Simulation summary

- Ca(pyz)2(GeF$_{6}$): PBE-D4 free diameter of the channel bottleneck 4.09 Å, E$_{b}$(CO$_{2}$) 29.5 kJ mol⁻¹, E$_{b}$(C$_{2}$H$_{2}$) 41.8 kJ mol⁻¹